DFT results

compound & symmetry & system & theory & remark & defect formation energy [eV] \\
\hline
Ba$_{2}$Zn$_{3}$In$_{2}$ & C2/m & neutral Zn$_{i}$ defect, 28-atom cell, from the pure elements & vdW-DF2 & doubtful: it includes the strain energy of another functional's geometry & 0.3 \\
Pd$_{2}$Ni$_{12}$Ge$_{7}$ & P$\bar{6}$ & neutral V$_{Ge}$ defect (site 3 of 3), 42-atom cell, from the pure elements & PET-OMat-S (machine-learned potential) & - & 2.3 \\
FePtNi & P4mm & neutral Fe$_{Pt}$ defect (next to 5 Ni and 8 Pt), 24-atom cell, from the pure elements & PBEsol & - & -0.2 \\
La$_{6}$Ge$_{2}$Te$_{3}$S & P$\bar{1}$ & neutral La$_{i}$ defect, 36-atom cell, from the pure elements & SevenNet-l3i5 (machine-learned potential) & - & 2.8 \\
Sn$_{3}$Si$_{5}$ & Pm & neutral V$_{Si}$ defect (site 2 of 5), 32-atom cell, Sn-rich & r2SCAN & - & 2.1 \\
Hf3TiC2N2 & C2/m & neutral Hf vacancy (site 3 of 4), 48-atom cell, from the pure elements & r2SCAN & - & 2.5 \\
WMo$_{3}$S$_{4}$Se$_{4}$ & Pmm2 & neutral Mo$_{Se}$ defect (next to 3 Mo), 24-atom cell, from the pure elements & SevenNet-0 (machine-learned potential) & doubtful: it includes the strain energy of another functional's geometry & 4.0 \\
InGa3P2As2 & P3m1 & neutral As vacancy (next to 4 Ga), 32-atom cell, from the pure elements & HSE06 & doubtful: it includes the strain energy of another functional's geometry & 3.6 \\
CrNi$_{3}$Te$_{4}$ & P$\bar{4}$3m & neutral B$_{i}$ defect, 32-atom cell, from the pure elements & PET-OMat-S (machine-learned potential) & - & 1.2 \\
thallium aluminum molybdate (TlAlMo$_{2}$O$_{8}$) & P$\bar{3}$m1 & neutral Ar$_{i}$ defect, 36-atom cell, from the pure elements & r2SCAN & - & 1.0 \\
Ti8CN4 & R-3m & neutral Ar interstitial, 26-atom cell, from the pure elements & r2SCAN & doubtful & 7.7 \\
Y$_{2}$ScGaN$_{4}$ & C2/m & neutral Sc$_{Ga}$ defect, 32-atom cell, from the pure elements & PBEsol & - & -4.0 \\